Q: What does PBEsol give for Ba<sub>3</sub>Au<sub>2</sub>Zn<sub>2</sub>As<sub>4</sub> [P-3m1, no. 164]?
A: The Hill-averaged shear modulus G<sub>H</sub> is 30.87 GPa, the E<sub>Hill</sub> is 78.73 GPa, the elastic constant C<sub>11</sub> is 112.5 GPa, the elastic constant C<sub>12</sub> is 42.79 GPa, the elastic constant C<sub>13</sub> is 33.55 GPa and the elastic constant C<sub>33</sub> is 86.70 GPa.

Q: What does rVV10 give for Bi<sub>3</sub>SbS<sub>4</sub>F<sub>4</sub> [Pm, no. 6]?
A: The electron effective mass m* is 0.51 m_e.

Task: estimate the AM05 result for Sc4Mo4Sn3Ge [I4mm] (remark: doubtful: it includes the strain energy of another functional's geometry).
Answer: formation energy from the elements -0.32 eV per atom

Task: estimate the EAM (force field) result for Co<sub>4</sub>PdPt<sub>3</sub> [I4/mmm, no. 139].
Answer: θ<sub>D</sub> from the mean sound velocity 302.0 K

Q: What does r²SCAN give for Ta<sub>2</sub>Ru<sub>2</sub>NiCo<sub>3</sub> [C2/m, no. 12]?
A: The atomic volume is 12.8 Å³/atom.

Task: estimate the PBEsol result for La3ScS [Pm-3m].
Answer: Hill-averaged shear modulus G<sub>H</sub> 26.33 GPa, E<sub>Hill</sub> 67.45 GPa, elastic constant C<sub>11</sub> 117.1 GPa, elastic constant C<sub>12</sub> 18.43 GPa, elastic constant C<sub>44</sub> 16.82 GPa and ν<sub>H</sub> 0.281

Q: What does r²SCAN give for NbIrZn [P-6m2, no. 187]?
A: The atomic volume is 15.2 Å³/atom.

Task: estimate the BEEF-vdW result for Cu2HfP2 [P-3m1].
Answer: lowest Γ-point phonon frequency excluding acoustic modes (imaginary reported as negative) 108.5 cm^-1

Q: What does r²SCAN give for InAl<sub>3</sub>Sb<sub>2</sub>P<sub>2</sub> [P3m1, no. 156]?
A: The hole effective mass (harmonic mean over directions) is 0.263 m_e.

Task: estimate the r²SCAN result for ordered CaBr<sub>0.5</sub>Cl<sub>3.5</sub> [P1, no. 1].
Answer: average distance from Br to the nearest atom 2.526 Å

Task: estimate the r2SCAN+rVV10 result for Sc<sub>6</sub>Ru<sub>2</sub>LiAg<sub>3</sub> [I4mm, no. 107].
Answer: formation energy from the elements -0.38 eV per atom

Q: What does PET-MAD-S 1.6 (machine-learned potential) give for PbHg<sub>3</sub>S<sub>2</sub>Te<sub>2</sub> [R3m, no. 160] (remark: without LO-TO splitting)?
A: The highest optical phonon frequency at Γ is 235 cm^-1.